Task: estimate the r2SCAN molecular dynamics result for one impact of a neutral 35 eV Ar atom on amorphous Al2O3 bearing F, in a rearranged configuration (incident along the normal, aimed at a point 0.1 Å from the highest Al atom, on a line that passes 0.84 Å from F 1.3 Å above the top and 0.10 Å from Al at the top, slab at 0 K) (remark: one trajectory, not a mean; a learned potential made the glass).
Answer: greatest depth of the Ar (below the host's highest atom, negative above it) -1.07 Å, closest approach of the projectile to any Al atom 1.67 Å, closest approach of the projectile to any F atom 1.56 Å, closest approach of the projectile to any O atom 1.97 Å, greatest recoil energy of any of the slab's Al atoms 6.05 eV and greatest recoil energy of any of the slab's O atoms 2.73 eV